Calculated properties

When a C atom (bonded to 4 C) of gaseous pivalic acid (tBuCOOH) (one molecule in free space) is calculated with r2SCAN ΔSCF on r2SCAN+rVV10 geometries, the C 1s XPS binding energy on the vacuum scale with single-line experimental calibration is 291.30 eV, the C 1s chemical shift referenced to the carbon atom bonded to 4 H in the free CH4 molecule is 0.46 eV, the C 1s binding-energy shift excluding final-state relaxation, relative to C coordinated to 4 H in gaseous CH4 is 1.53 eV and the core-hole screening part of the C 1s CLS relative to C coordinated to 4 H in an isolated CH4 molecule is -1.07 eV. When a C atom (bonded to H and 2 O) of intact adsorbed HCOOH on amorphous Al2O3 with 7.2 OH groups/nm² (at a coverage of 0.90/nm²) is calculated with HSE06 ΔSCF on r2SCAN+rVV10 geometries (remark: one small patch, and a learned potential made the glass; the surface is metastable, as it has a lower form; at best metastable, as a reacted form is lower; less sure, as electrons probably drifted into a level that the hole pulls down), the binding energy E_b of the carbon 1s level with respect to the vacuum level of the surface without adsorbates (calibrated to one measured line) is 295.37 eV. We ran r2SCAN ΔSCF on r2SCAN+rVV10 geometries on a C atom (in C2H6Al; bonded to 3 H and Al; one of 2 alike) of the adsorbed product of the step O-H* + AlMe3 → O-AlMe2* + CH4 on amorphous Ta2O5 with 4.7 OH groups/nm² (at a coverage of 0.79/nm²) (remark: its lab check passed, but had no case like this; one small patch, and a learned potential made the glass; the surface is metastable, as it has a lower form; the product may have lower forms) and found that its binding energy E_b of the carbon 1s level with respect to the vacuum level of the surface without adsorbates (calibrated to one measured line) is 287.40 eV. We ran HSE06 ΔSCF on r2SCAN+rVV10 geometries on a C atom (in C4H10Al; bonded to 2 H, C and Al; one of 2 alike) of reacted AlEt3 (split into C4H10Al (on Ge) and C2H5 (on Si)) on bare Si0.5Ge0.5(100), with buckled dimers (p(2×2)) (coverage 0.82 per nm²) (remark: its lab check passed, but had no case like this; one random arrangement of the alloy; other products may be lower) and found that its binding energy E_b of the carbon 1s level with respect to the vacuum level of the surface without adsorbates (calibrated to one measured line) is 288.54 eV. When a C atom (bonded to 2 O and C) of intact adsorbed EtCOOH on amorphous HfO2 with 6.7 OH groups/nm² (at a coverage of 0.84/nm²) is calculated with HSE06 ΔSCF on r2SCAN+rVV10 geometries (remark: its lab check passed, but had no case like this; one small patch, and a learned potential made the glass; less sure, as electrons probably drifted into a level that the hole pulls down), the binding energy E_b of the carbon 1s level with respect to the vacuum level of the surface without adsorbates (calibrated to one measured line) is 294.20 eV. We ran r2SCAN ΔSCF on r2SCAN+rVV10 geometries on a C atom (in C2H6Al; bonded to 3 H and Al; one of 2 alike) of the adsorbed product of the step Si-H* + AlMe3 → Si-AlMe2* + CH4 on Si(100)-(2×1), with one H on each dimer atom (coverage 0.85 per nm²) (remark: its lab check passed, but had no case like this; the product may have lower forms) and found that its binding energy E_b of the carbon 1s level with respect to the vacuum level of the surface without adsorbates (calibrated to one measured line) is 288.52 eV. We ran r2SCAN ΔSCF on r2SCAN+rVV10 geometries on a C atom (in C9H9O3Ru; bonded to 2 H, C and Ru) of the adsorbed product of the step Ru(dmbd)(CO)3 → C9H9O3Ru* + H* (Ru(dmbd)(CO)3 dissociates at a C-H bond of one of the diene's methyls; dmbd = 2,3-dimethylbutadiene) on bare Ru(0001) (coverage 0.99 per nm²) (remark: its lab check passed, but had no case like this; the product may have lower forms) and found that its BE(C 1s) relative to the Fermi edge with single-line experimental calibration is 284.27 eV. When a C atom (bonded to O and 2 C; one of 2 alike) of intact adsorbed acetylacetone (enol) on clean InP(110) slab (at a coverage of 0.68/nm²) is calculated with HSE06 ΔSCF on r2SCAN+rVV10 geometries (remark: its lab check passed, but had no case like this; less sure, as electrons probably drifted into a level that the hole pulls down), the binding energy E_b of the carbon 1s level with respect to the vacuum level of the surface without adsorbates (calibrated to one measured line) is 292.23 eV.